{"compound": "Y3RhZn2", "space_group": "P4/mmm", "method": "PBEsol+SOC", "density of states within about 0.4 eV of the Fermi level [states/eV per atom]": 0.723}
{"compound": "GaHfS", "space_group": "P4/nmm, no. 129", "system": "neutral S self-interstitial, 48-atom supercell, referenced to the pure elements", "method": "r2SCAN", "formation energy [eV]": 1.4}
{"compound": "CoRu4Mo", "space_group": "P-6m2, no. 187", "system": "(11-20) slab, 6.7 Å thick film", "method": "r2SCAN+rVV10", "remark": "doubtful: it includes the strain energy of another functional's geometry", "surface energy [J/m2]": 3.3}
{"compound": "RuZr5", "space_group": "C2/m, no. 12", "method": "TM", "density of states within about 0.2 eV of the Fermi level [states/eV per atom]": 1.219}
{"compound": "Al2CuPt3", "space_group": "P4/mmm, no. 123", "method": "PBEsol", "density of states within about 0.4 eV of the Fermi level [states/eV per atom]": 0.306}
{"compound": "Mg2Zn2SiGeO8", "space_group": "Cm", "method": "SevenNet-0+D3(BJ) (machine-learned potential)", "highest zone-centre vibration of the computed cell [cm⁻¹]": 1007, "energy of mixing from MgZnSiO4 and MgZnGeO4 in the Cm structure [meV/atom]": 0.509}
{"compound": "Ir2Mg", "space_group": "P63/mmc, no. 194", "system": "(10-10) slab, 8.9 Å thick film", "method": "PBEsol", "density of states within about 0.2 eV of the Fermi level [states/eV per atom]": 0.769}
{"compound": "Sn2Ca3SrO8", "space_group": "Amm2, no. 38", "method": "WC", "remark": "doubtful: it includes the strain energy of another functional's geometry", "energy of mixing from Sr2SnO4 and Ca2SnO4 in the I4/mmm structure [meV/atom]": 6.945}
{"compound": "ordered MoSe0.5Te1.5", "space_group": "Cm, no. 8", "system": "two-dimensional (2D) nanosheet, number of layers: 3", "method": "rVV10", "remark": "doubtful", "electron affinity [eV]": 4.6}
{"compound": "TiSe", "space_group": "P-6m2", "system": "(11-20) surface, 8.4 Å film", "method": "PBEsol", "work function [eV]": 3.8}
{"compound": "Mg2WPd9", "space_group": "P4/mmm", "system": "neutral W-on-Mg antisite, 48-atom cell", "method": "r2SCAN", "mean outward shift of the defect site's first shell of neighbours [Å]": -0.052, "largest shift of a host atom [Å]": 0.083}
{"compound": "Pd9Zr2Mg", "space_group": "P4/mmm, no. 123", "system": "neutral Mg antisite on the Pd site (site 2 of 4), 24-atom supercell, referenced to the pure elements", "method": "HSE06", "remark": "doubtful: it includes the strain energy of another functional's geometry", "formation energy [eV]": 0.6}
{"compound": "Bi2LuO4At", "space_group": "P4/mmm, no. 123", "system": "Pb-on-Bi substitution, sublattice concentration 1/8", "method": "BEEF-vdW", "remark": "doubtful: it includes the strain energy of another functional's geometry", "substitution energy [eV]": 0.4}
{"compound": "Sn3GaMg4Ba2", "space_group": "P-4m2, no. 115", "system": "neutral Ba self-interstitial, 30-atom simulation cell", "method": "r2SCAN", "largest shift of a host atom [Å]": 3.070}
{"compound": "Ca2Au3Bi", "space_group": "P6/mmm", "system": "Ti substituting for Ca (next to 12 Au and 2 Ca), 1 in 12", "method": "r2SCAN", "lattice constant a [Å]": 9.635, "lattice constant c [Å]": 3.547, "mean distance from the doped site to its 14 nearest neighbours [Å]": 3.157, "change in volume per atom [%]": -1.552}
{"compound": "ordered Sn0.5Si0.5O2", "space_group": "P63mc, no. 186", "method": "HSE06", "volume [Å³/atom]": 22}